Simulation summary

Crystal, Symmetry, Case, lab value, Functional, Remark, Result
HfCuSi2(1 0 2) slab, P4/nmm, -, -, DFT (r2SCAN), -, surface energy 1.78 J/m²
SrGeSe2, Pmc2_1, start: r²SCAN, -, GW (G0W0@r2SCAN), -, theoretical band gap 1.32 eV
Pm-3m SrTl(100) on R3m GeTe(11-20), -, -, -, r2SCAN+rVV10, this method failed a lab check: work of separation, work of separation 1.69 J/m²
β-Ga2O3, C2/m, -, "density 5.88 g/cm³ (beta), cohesive energy 4.94 eV per atom (heats of formation)", DFT (r2SCAN), -, density 5.93 g/cm³; energy above competing phases -335 meV/atom; cohesive energy 4.93 eV/atom